DFT results

tetragonal Ti8CuNi2Pt (space group No. 139); PET-OMat-S (machine-learned potential); transverse speed of sound in a polycrystal: 2.739 km/s; elastic Debye temperature: 369.1 K
LaCo2Ga5 (space group Immm); PET-OMat-S (machine-learned potential); bulk modulus: 85 GPa
monoclinic BaIrO3 (space group No. 12), indium replacing iridium (site 3 of 4), 1 of 6 replaced; HISS; net spin moment of the cell: 4 μB; largest spin moment on one atom: 0.971 μB
In2Ga4Te5Se (space group Cm), sheet, 2 layers; HSE06+D3(BJ); theoretical band gap: 1.92 eV